Calculated properties

crystal  symmetry  method  result
Ba2LaReO6  Fm-3m, no. 225  DFT-r2SCAN  magnetisation 0.15 T; spin polarisation at Fermi level 100 %
RhPd5Pt4  C2/m, no. 12  DFT-r2SCAN  sizes of spin moments (with spin-orbit coupling, Rh) 1.06 μB; sizes of spin moments (with spin-orbit coupling, Pd) 0.30 μB; sizes of spin moments (with spin-orbit coupling, Pt) 0.28 μB; net spin moment (with spin-orbit coupling) 3.55 μB per formula unit
HfNiP2  P4/nmm, no. 129  DFT-r2SCAN  electrons per atom (filled shells, Hf 5d) 3.3; band centre from the Fermi level (filled shells, Hf 5d) -3.86 eV; electrons per atom (filled shells, Ni 3d) 8.9; band centre from the Fermi level (filled shells, Ni 3d) -2.33 eV; electrons per atom (filled shells, P 3p) 3.6; band centre from the Fermi level (filled shells, P 3p) -4.88 eV
Sr8Ag2N  C2/m, no. 12  r2SCAN+rVV10  elastic constant (C46) -0.3 GPa
C4H2Cl2N2  P2_1/c, no. 14  r2SCAN+rVV10  electrons per atom (filled shells, C 2p) 2.5; band centre from the valence band top (filled shells, C 2p) -4.90 eV; electrons per atom (filled shells, H 1s) 0.7; band centre from the valence band top (filled shells, H 1s) -5.47 eV; electrons per atom (filled shells, N 2p) 3.7; band centre from the valence band top (filled shells, N 2p) -3.50 eV
YCu2  Imma, no. 74  DFT-r2SCAN  reflectance (450 nm) 46 %; reflectance (550 nm) 61 %; reflectance (633 nm) 74 %; reflectance (650 nm) 74 %
Ba2CoPdN  P4/mmm, no. 123  r2SCAN with spin–orbit coupling  orbital moments (spins along c, Co) 0.040 μB; orbital moments (spins along a, Co) 0.067 μB
Yb2OS2  P2_1/c, no. 14  DFT-HSE06  computed least direct gap 1.99 eV
Tl3CeBi2Se6  C2/m, no. 12  r2SCAN+rVV10  other spins edge below the valence band top 0.72 eV; other spins edge above the conduction band bottom 0.01 eV
NaYGeCl6  P-31c, no. 163  r2SCAN+rVV10  field gradient Vzz (Na) 0.063 ×10²¹ V/m²; field gradient's asymmetry (Na) 0.00; quadrupole coupling size (Na) 0.159 MHz; highest NQR line (Na) 0.079 MHz; field gradient Vzz (Y) 1.52 ×10²¹ V/m²; field gradient's asymmetry (Y) 0.00
Tl2PbPuS4  P2/m, no. 10  r2SCAN+rVV10  nearest neighbours (Pu–S) 2.66 Å; nearest neighbours (Pb–S) 2.93 Å; nearest neighbours (Tl–S) 3.12 Å
Pt5GaBi  P4/mmm, no. 123  DFT-r2SCAN  electrons per atom (filled shells, Bi 6s) 1.7; band centre from the Fermi level (filled shells, Bi 6s) -11.91 eV; electrons per atom (filled shells, Bi 6p) 3.2; band centre from the Fermi level (filled shells, Bi 6p) -4.24 eV
Zn3InGaO6  Cm, no. 8  DFT-r2SCAN  mean Bader basin volume (Zn) 10.4 Å³; mean Bader basin volume (In) 11.7 Å³; mean Bader basin volume (Ga) 8.1 Å³; mean Bader basin volume (O) 13.1 Å³
Mn8O13F3  P1, no. 1  DFT-HSE06  sizes of the largest moments within atomic spheres (Mn) 3.34 μB
Lu2Co12P7  P-6, no. 174  DFT-r2SCAN  states at the Fermi level 0.37 per eV per atom
Dy2Al  Pnma  DFT-r2SCAN  shear modulus 31.5 GPa; Young's modulus 80.0 GPa; Poisson ratio 0.27; density 7.47 g/cm³; hydrostatic bulk modulus 57.4 GPa; universal anisotropy index 0.41
HfNb8  C2/m, no. 12  DFT-r2SCAN  states at Fermi level with spin-orbit coupling 1.36 per eV per atom; cohesive energy with spin-orbit coupling 6.30 eV/atom
YMn9Si4  I4/mcm, no. 140  DFT-r2SCAN  net moment 0.00 μB/atom
Y8BSe4S3  R-3m, no. 166  DFT-r2SCAN  plasma frequency 2.76 eV; rms Fermi velocity 4.72 ×10⁵ m/s; resistivity times mean free path 33.7 ×10⁻¹⁶ Ω m²; lowest plasma frequency 2.29 eV; highest plasma frequency 2.96 eV; resistivity times mean free path along best axis 30.0 ×10⁻¹⁶ Ω m²
Zr2FeAl3  R-3m, no. 166  DFT-r2SCAN  magnetisation 0.19 T; spin polarisation at Fermi level 23 %
LaMg3  P6_3/mmc, no. 194  DFT-r2SCAN  electrons per atom (filled shells, La 5d) 3.3; band centre from the Fermi level (filled shells, La 5d) -0.98 eV; electrons per atom (filled shells, La 4f) 0.1; band centre from the Fermi level (filled shells, La 4f) -0.61 eV
Ba6Pb2NF  Fm-3m  r2SCAN+rVV10  electrons per atom (filled shells, N 2p) 4.8; band centre from the Fermi level (filled shells, N 2p) -2.30 eV; electrons per atom (filled shells, F 2p) 5.7; band centre from the Fermi level (filled shells, F 2p) -7.48 eV
LaCu5Zn7  Imm2, no. 44  DFT-r2SCAN  width of hyperbolic range 0.00 eV; mean interband ε2 from 800 to 2500 nm 55
LaBiZnFeO6  Pc, no. 7  r2SCAN+U  bulk over shear modulus 3.34; longitudinal sound speed 5.18 km/s; transverse sound speed 2.39 km/s; mean sound speed 2.70 km/s; Debye temperature 336 K; minimum lattice thermal conductivity 0.97 W/(m K)